Calculations on a sheet of SbNbC2 (two layers, turned 180°, Sb over Sb) with PBE+D3(BJ) (remark: doubtful) yield an ionization potential of 5.62 eV.
With MS2, we obtain for MnFe2Co [Pmmm] a net moment of 2.00 μB per atom.